ωB97M-V/SMD//B3LYP-D4 predicts that INT2 of the aqueous acid hydrolysis of the Si–O bond in the Si(OSiH$_3$)F$_2$–OSiH$_3$ cluster (SiO$_2$ model) with H$_3$O⁺ (1 further explicit water, etchant at 1 mol/L, associative path; at this point: adduct) has a Si-O Wiberg bond order (bond to the leaving group) of 0.41, an intrinsic atomic orbital charge on the central Si of 2.03 e and an intrinsic atomic orbital charge on the leaving O of -0.80 e.

ωB97M-V/SMD//B3LYP-D4 gives the fourth transition state in the aqueous cleavage of the Si-O bond of Si(OH)F2-OSiH3 (a cluster model of SiO2) by acid hydrolysis with H3O⁺ (6 further explicit waters, etchant at 1 mol/L, associative path; at this point: Si-O breaks) a Si-O Wiberg bond order (bond to the leaving group) of 0.24, an intrinsic atomic orbital charge on the central Si of 2.00 e and an intrinsic atomic orbital charge on the leaving O of -0.87 e.

ωB97M-V/SMD//B3LYP-D4 predicts that the second transition state in the aqueous cleavage of the Si-O bond of Si(OSiH3)F2-OSiH3 (a cluster model of SiO2) by OH⁻ (1 further explicit water, etchant at 1 mol/L, associative path; at this point: Si-O breaks and H transfer) has a Si-O Wiberg bond order (bond to the leaving group) of 0.11, an intrinsic atomic orbital charge on the central Si of 2.03 e and an intrinsic atomic orbital charge on the leaving O of -1.06 e.

ωB97M-V/SMD//B3LYP-D4 predicts that the fifth transition state in the aqueous cleavage of the Si-O bond of SiF3-OAl(OH)3⁻ (a cluster model of a silicate of Al) by HF with H3O⁺ (3 further explicit waters, etchant at 1 mol/L, its parts already together, associative path; at this point: Si-O breaks) has a Si-O Wiberg bond order (bond to the leaving group) of 0.06, an intrinsic atomic orbital charge on the central Si of 2.04 e and an intrinsic atomic orbital charge on the leaving O of -0.92 e.

ωB97M-V/SMD//B3LYP-D4 gives the fourth transition state in the aqueous cleavage of the Si-O bond of SiF3-OSiH3 (a cluster model of SiO2) by HF (6 further explicit waters, etchant at 1 mol/L, associative path; at this point: Si-O breaks and H transfer) a Si-O Wiberg bond order (bond to the leaving group) of 0.06, an intrinsic atomic orbital charge on the central Si of 2.03 e and an intrinsic atomic orbital charge on the leaving O of -0.91 e.